Calculated properties

| compound | space group | case | method | result |
|---|---|---|---|---|
| CdSiBi2 (100) surface | I-42d | - | r2SCAN+rVV10 | surface energy per unit area 0.53 J/m^2 |
| Sn2Cu2Sr | C2/m | - | r2SCAN+rVV10 | spin polarization of the current (negative for minority spin) 0.00 %; RMS Fermi velocity vF,rms 7.44 10⁵ m/s; minimum plasma energy ħω_p over all directions 4.10 eV; resistivity–mean free path product 15.7 10⁻¹⁶ Ω m²; resistivity times electron mean free path along the axis where the product is smallest 13.7 10⁻¹⁶ Ω m²; resistivity × electron MFP, worst axis 20.3 10⁻¹⁶ Ω m² |
| beta-MoFeO4 | C2/m | - | derived from Berry phases for the Born charges (r2SCAN+U) | maximum principal value of the molybdenum Born effective charge tensor 4.77 e |
| Li2ZnSiSe4 | I-4 | - | r2SCANh | net magnetic moment μ 0.00 μB/atom |
| BiO2 | C2/c | temperature: 300 | Boltzmann equation in PET-MAD, on a structure that the potential relaxed and DFT didn't | orientationally averaged κph at T = 300 K from the BTE with MLIP force constants 4.48 W/mK; highest principal lattice thermal conductivity at 300 K from the Peierls–Boltzmann equation with a machine-learned force field 5.99 W/mK; Boltzmann-transport lattice thermal conductivity κl along the poorest-conducting direction at 300 K from a machine-learned force field 3.44 W/mK; κph anisotropy ratio (max/min, 300 K, MLFF + BTE) 1.74; mean lattice contribution to the thermal conductivity at 300 K with all elements monoisotopic (Boltzmann equation, machine-learnt potential) 4.49 W/mK; mode-averaged relative phonon linewidth ⟨Γ/ω⟩ (MLFF + BTE, 300 K) 2.13 % |
| WVTa | Imma | - | Eliashberg theory (on r2SCAN's linear response, with PBEsol's spin-orbit correction) | electronic heat capacity coefficient calculated with r2SCAN, after any correction for spin-orbit interaction 3.95 mJ/(mol K²); superconducting transition temperature from anisotropic Eliashberg theory in r2SCAN, including any correction for spin-orbit coupling 0.0 K; r2SCAN electron-phonon coupling constant λ including any spin-orbit correction 0.24; r2SCAN superconducting transition temperature from isotropic Eliashberg theory including any spin-orbit correction 0.0 K; twice the first moment of the Eliashberg function α²F(ω) 163.4 meV²; logarithmic average phonon frequency ω_log in r2SCAN, including any spin-orbit correction 22.1 meV |
| Sr2Rh4PtB4 | Fmmm | - | DFT-r2SCAN | net magnetic moment μ 0.00 μB/atom |
| Ti4SiN3 | P6_3/mmc | - | DFT-r2SCAN | phonon-limited resistivity at 300 K along the most conductive direction (r2SCAN, with any spin-orbit correction) 35.71 μΩ·cm |
| La7GeP5 | Cmcm | element: H | r2SCAN+rVV10 | average binding energy Eb of H inserted into the lattice voids 1.16 eV; volumetric swelling on hydrogen uptake 0.4 %; inserted H per f.u. 1 |
| TaI4 (301) surface | C2/m | - | r2SCAN+rVV10 | surface energy per unit area 0.16 J/m^2 |
| K2CoV2O7 | P-421m | - | r2SCAN+U, with HSE06's ε∞ | maximum zone-center phonon frequency with LO-TO splitting 987 1/cm |
| MoVAlO7 | Pnma | element: O | HSE06, with a core hole and no reference | average O 1s core-electron binding energy (CEBE) computed with a core hole in HSE06 526.94 eV |
| V8Ga | I4/mmm | - | DFT-r2SCAN | average volume per atom 13.6 Å^3/atom |
| Ta2BaO6 (100) surface | Pbam | - | DFT-r2SCAN | ionization potential (IP) 6.08 eV |
| ordered ZnSnSb0.5P1.5 | C2 | - | r2SCAN+rVV10 | volumetric mass density 4.98 g/cm3; energy above the convex hull of competing phases 32 meV/atom; cohesive energy 3.14 eV/atom |
| InBa3N | C2/m | - | DFT-r2SCAN | compression modulus 20 GPa |